Calculated properties

Rb4HCl3 (space group P4/mmm), -1.5% biaxial strain in the (100) plane, other dimensions held; PBEsol; mean NN distance: 3.107 Å; shortest bond length from H to its first coordination sphere: 3.026 Å; longest center-to-vertex distance in the H coordination polyhedron: 3.206 Å
ZrTiS3Se (space group P3m1), +2% strain along [11-20], no Poisson relaxation; r2SCAN+D3(BJ); mean NN distance: 2.514 Å; shortest bond length from S to its first coordination sphere: 2.453 Å; longest center-to-vertex distance in the S coordination polyhedron: 2.539 Å
Al7Te10 (space group R32), under biaxial strain of +1% in the (10-10) plane, other dimensions fixed; PBEsol; mean NN distance: 2.613 Å; shortest bond length from Al to its first coordination sphere: 2.566 Å; longest center-to-vertex distance in the Al coordination polyhedron: 2.687 Å
AlBP2, freestanding sheet; PBEsol; mean NN distance: 1.963 Å; thickness between the outermost atoms: 0.000 Å; a-axis lattice constant: 3.478 Å; b-axis lattice constant: 6.321 Å; average distance from the P site to its first coordination shell: 1.910 Å
Y2ScGaN4 (space group R3m), using the Y2ScInN4 cell parameters; PBEsol; mean NN distance: 2.332 Å; Ga-site bond length averaged over the 6 nearest neighbours: 2.277 Å
AgAu4Al (space group P-6m2), using the AgAu4In cell parameters; PBEsol; mean NN distance: 2.738 Å; Al-site bond length averaged over the 11 nearest neighbours: 2.913 Å
hexagonal yttrium oxide sulfide, under biaxial strain of +2% in the (11-20) plane, other dimensions fixed; PBE; mean NN distance: 2.417 Å; shortest bond length from S to its first coordination sphere: 2.926 Å; longest center-to-vertex distance in the S coordination polyhedron: 2.952 Å
bismuth cobaltate (space group R3c), under biaxial strain of +2% in the (0001) plane, other dimensions fixed; PBEsol; mean NN distance: 2.034 Å; shortest bond length from Co to its first coordination sphere: 1.953 Å; longest center-to-vertex distance in the Co coordination polyhedron: 1.983 Å
β-triniobium octabromide, under biaxial strain of +2% in the (0001) plane, other dimensions fixed; PBE+D3(BJ); mean NN distance: 2.633 Å; shortest bond length from Nb to its first coordination sphere: 2.567 Å; longest center-to-vertex distance in the Nb coordination polyhedron: 2.898 Å
mullite-type Bi2Al4O9, under biaxial strain of +2% in the (001) plane, other dimensions fixed; PBEsol; mean NN distance: 1.868 Å; shortest bond length from O to its first coordination sphere: 1.755 Å; longest center-to-vertex distance in the O coordination polyhedron: 2.161 Å
Ti3NbO8 (space group Immm), using the Ti3VO8 cell parameters; PBEsol; mean NN distance: 1.941 Å; Nb-site bond length averaged over the 6 nearest neighbours: 1.967 Å
K2TaBiO6 (space group Pm), using the K2TaNbO6 cell parameters; r2SCAN; mean NN distance: 2.145 Å; Bi-site bond length averaged over the 6 nearest neighbours: 2.023 Å
rhombohedral BiFeO3 (space group R3c), +1% biaxial strain in the (0001) plane, other dimensions held; PBE; mean NN distance: 2.028 Å; shortest bond length from Fe to its first coordination sphere: 1.961 Å; longest center-to-vertex distance in the Fe coordination polyhedron: 2.191 Å
Ti3N2O3 (space group Cmc21), under biaxial strain of +2.4% in the (001) plane, other dimensions fixed; PBE; mean NN distance: 1.944 Å; shortest bond length from O to its first coordination sphere: 1.951 Å; longest center-to-vertex distance in the O coordination polyhedron: 2.227 Å
Rb2PdC2 (space group P-3m1), using the K2PdC2 cell parameters; LDA; mean NN distance: 2.059 Å; Rb-site bond length averaged over the 12 nearest neighbours: 3.285 Å
Si2GeSn (space group P-6m2), under biaxial strain of +2.4% in the (0001) plane, other dimensions fixed; PBEsol; mean NN distance: 2.487 Å; shortest bond length from Si to its first coordination sphere: 2.397 Å; longest center-to-vertex distance in the Si coordination polyhedron: 2.611 Å
tetragonal LiH2N, applied [001]–[110] shear of +2.25%; PBEsol; mean NN distance: 1.294 Å; shortest bond length from H to its first coordination sphere: 1.036 Å; longest center-to-vertex distance in the H coordination polyhedron: 1.038 Å
vanadium(IV) selenide, freestanding sheet, +1% equibiaxial in-plane strain; PBEsol (remark: not the ground state); mean NN distance: 2.469 Å; thickness between the outermost atoms: 3.143 Å; shortest bond length from V to its first coordination sphere: 2.469 Å; longest center-to-vertex distance in the V coordination polyhedron: 2.469 Å
In2GaAlO6 (space group R3), +3% strain along [11-20], no Poisson relaxation; PBEsol; mean NN distance: 1.973 Å; shortest bond length from O to its first coordination sphere: 1.897 Å; longest center-to-vertex distance in the O coordination polyhedron: 2.301 Å
GaAlAsSb (space group R3m), applied [1-100]–[11-20] shear of +1.5%; PBEsol; mean NN distance: 2.505 Å; shortest bond length from As to its first coordination sphere: 2.459 Å; longest center-to-vertex distance in the As coordination polyhedron: 2.526 Å
Al2NCl (space group P3m1), using the Ga2NCl cell parameters; rVV10; mean NN distance: 2.232 Å; Al-site bond length averaged over the 3 nearest neighbours: 2.232 Å
Ba2ZrTiO6 (space group P4mm), using the Pb2ZrTiO6 cell parameters; PBE; mean NN distance: 2.122 Å; Ba-site bond length averaged over the 4 nearest neighbours: 2.822 Å
strontium titanium oxide (space group P63/mmc), +2% strain along [1-100], no Poisson relaxation; r2SCAN; mean NN distance: 2.091 Å; shortest bond length from Sr to its first coordination sphere: 2.655 Å; longest center-to-vertex distance in the Sr coordination polyhedron: 2.906 Å
ZrSi2N4 (space group R3m); PBEsol; mean NN distance: 1.869 Å; a-axis lattice constant: 5.744 Å; average distance from the Zr site to its first coordination shell: 2.098 Å
Ni7Al2Pb2 (space group P-6m2), using the Ni7Al2Ge2 cell parameters; PBEsol; mean NN distance: 2.321 Å; Pb-site bond length averaged over the 10 nearest neighbours: 2.563 Å
Cu2In (space group P63/mmc), using the Ag2In cell parameters; PBEsol; mean NN distance: 2.772 Å; average distance from the Cu site to its first coordination shell: 3.003 Å
wurtzite indium monoantimonide, under biaxial strain of +3% in the (11-20) plane, other dimensions fixed; PBE; mean NN distance: 2.917 Å; shortest bond length from Sb to its first coordination sphere: 2.917 Å; longest center-to-vertex distance in the Sb coordination polyhedron: 2.955 Å
Sr5In4Al (space group P4/mmm), using the Sr5Cd4Al cell parameters; PBEsol; mean NN distance: 3.419 Å; average distance from the In site to its first coordination shell: 3.585 Å
In2GaP2Sb (space group I4mm), using the In2GaAs2Sb cell parameters; PBE; mean NN distance: 2.646 Å; P-site bond length averaged over the 6 nearest neighbours: 2.869 Å
Cd4SSe2Te (space group Pm), +1.5% strain along [010], no Poisson relaxation; PBE; mean NN distance: 2.661 Å; shortest bond length from Te to its first coordination sphere: 2.815 Å; longest center-to-vertex distance in the Te coordination polyhedron: 2.856 Å
MnFe2CoPt8 (space group Pmm2), using the MnFe2CoNi8 cell parameters; PBE; mean NN distance: 2.477 Å; Pt-site bond length averaged over the 12 nearest neighbours: 2.517 Å
Fe2CoNiB4 (space group Pm), under biaxial strain of +2% in the (001) plane, other dimensions fixed; PBE; mean NN distance: 1.981 Å; shortest bond length from Fe to its first coordination sphere: 2.117 Å; longest center-to-vertex distance in the Fe coordination polyhedron: 2.208 Å